{"formula": "bare TiN(100) slab", "case": "reaction [C7H8N]* + Ru(tmm)(CO)3 → [C7H8N]Ru(tmm)(CO)2* + CO (Ru(tmm)(CO)3 = tricarbonyl(trimethylenemethane)ruthenium) at a full inhibitor layer of p-toluidine (bound by toluidine → C7H8N* + ½ H2; 5.6 per nm²), less one molecule per cell,, supercell area of 1.78 nm²", "xc": "r2SCAN+rVV10", "remark": "not checked against measurements; from a constrained structure, not a true saddle; its electronic state is in doubt", "barrier height measured from the adsorbed state [eV]": 9.24}
{"formula": "Pt (111), bare", "case": "reaction MoO2Cl2 → MoO2Cl* + Cl* at a full inhibitor layer of pyridine (bound by pyridine → C5H4N* + ½ H2; 4.2 per nm²), 10 Pa gas pressure, 1.67 nm² cell", "xc": "transition-state theory on r2SCAN+rVV10", "remark": "not checked against measurements; from a constrained structure, not a true saddle; the adsorbed precursor is ionized, so this holds only at about one per cell; the inhibitors move aside, over an unknown barrier; the top may be a constrained point on the way into the layer; with estimated vibrations", "Arrhenius Ea of the reaction from the adsorbed state at 400 °C [eV]": 0.49, "log10 of the pre-exponential factor for the reaction from the adsorbed state in s⁻¹ at 400 °C": 12.6, "log10 of the rate constant from the adsorbed state in s⁻¹ at 400 °C": 9.0, "log10 of the forward rate per site in s⁻¹ at 400 °C, ignoring the reverse reaction": 2.9}
{"formula": "Cu (111), bare", "case": "reaction HfCp(NMe2)3 → C11H22HfN3* + H* (by C-H scission; HfCp(NMe2)3 = (cyclopentadienyl)tris(dimethylamido)hafnium) at a full inhibitor layer of butanoic acid (bound by nPrCOOH → C4H7O2* + ½ H2; 6.1 per nm²), less one molecule per cell,, 10 Pa gas pressure, 1.48 nm² cell", "xc": "transition-state theory on optB88-vdW//r2SCAN+rVV10", "remark": "not checked against measurements; a higher saddle may lie on the way; a product has no bond to the surface, and might desorb; an unconfirmed saddle; assumes that the H is carried off; the inhibitors move aside, over an unknown barrier; with estimated vibrations", "log10 of the net rate per site in s⁻¹ at 150 °C, ignoring competing reactions": -27.1, "log10 of the net rate per site in s⁻¹ at 250 °C, ignoring competing reactions": -22.4, "log10 of the net rate per site in s⁻¹ at 350 °C, ignoring competing reactions": -19.2}
{"formula": "adsorbate-free amorphous HfO2", "case": "methoxo(methyl)bis(methylcyclopentadienyl)hafnium adsorbed, supercell area of 1.19 nm²", "xc": "r2SCAN+rVV10", "remark": "crowded by its periodic images; one patch of a glass that a learned potential made; the adsorbed molecule has a nearly broken bond", "difference in cell dipole moment, after minus before adsorption (positive if its positive end points outward) [e Å]": 0.29, "adsorption-energy ZPE correction [eV]": 0.04, "harmonic entropy change of adsorption, ΔS_ads(250 °C, 1 bar) [J/(mol K)]": -239}
{"formula": "Si0.5Ge0.5(100)-(2×1), with one H on each dimer atom versus methylated amorphous SiO2 (a model of SiOCH), with 2.8 Si-CH3 and 1.4 OH per nm²", "case": "initial uptake of tricarbonyl(2,3-dimethylbutadiene)ruthenium with no inhibitor, precursor at 10 Pa", "xc": "transition-state theory on ωB97M-V//r2SCAN+rVV10 (no better than guessing on published processes)", "remark": "r2SCAN+rVV10 missed its lab check on sticking probabilities; first steps on ideal surfaces, not a film's selectivity; one patch of a glass that a learned potential made; the limits are for a further step that takes 1 s or no time; the slab may have a lower form; this approach missed its lab check on selectivity; uptake on H-terminated SiGe may be too low; uptake on SiOCH may be too low", "log10[r_uptake(H-terminated SiGe)/r_uptake(SiOCH)] at 250 °C (lower bound)": -2.8, "log10[r_uptake(H-terminated SiGe)/r_uptake(SiOCH)] at 350 °C (lower bound)": -1.9, "upper bound on log10 of the uptake rate ratio of H-terminated SiGe to SiOCH at 250 °C": -1.2, "upper bound on log10 of the uptake rate ratio of H-terminated SiGe to SiOCH at 350 °C": 0.8}
{"formula": "a-SiO2 slab with 4.1 surface OH per nm²", "case": "bis(N,N'-diisopropylacetamidinato)manganese adsorbed, 10 Pa gas pressure, 1.45 nm² cell", "xc": "transition-state theory on rev-vdW-DF2//r2SCAN+rVV10", "remark": "not checked against measurements; one patch of a glass that a learned potential made; the slab has a lower form", "log10 of the fractional coverage of physisorbed or chemisorbed intact molecules in equilibrium with the gas at 250 °C, not counting reactions": -2.9}
{"formula": "H/Si(110) (1 H on each first-layer Si)", "case": "reaction Si-H* + MoOCl4 → Si-(MoOCl4·H)*, 10 Pa gas pressure, 1.25 nm² cell", "xc": "transition-state theory on HSE06-D3(BJ)//r2SCAN+rVV10", "remark": "r2SCAN+rVV10 missed its lab check on sticking probabilities; an electron probably moves on adsorption; its electronic state is in doubt; the path was followed in a higher electronic state; the product can fall back, so it assumes a further step that takes 1 s; with estimated vibrations", "log10 of the net rate per site in s⁻¹ at 150 °C, ignoring competing reactions": -4.9, "log10 of the net rate per site in s⁻¹ at 250 °C, ignoring competing reactions": -6.0, "log10 of the net rate per site in s⁻¹ at 350 °C, ignoring competing reactions": -6.8, "log10 of the net rate per site in s⁻¹ at 450 °C, ignoring competing reactions": -7.3}
{"formula": "a-InGaZnO4 slab with 6.9 surface OH per nm²", "case": "MoOCl4 adsorbed, supercell area of 1.16 nm²", "xc": "optB88-vdW//r2SCAN+rVV10", "remark": "not checked against measurements; includes a rearrangement of the surface; one patch of a glass that a learned potential made; the adsorbed molecule has a nearly broken bond; the slab has a lower form", "energy change on adsorption of the intact molecule (negative if bound) [eV]": -2.40}